compound  symmetry  theory  formation energy from the elements [eV per atom]
MnCoAlSi  F-43m  PBE  -0.4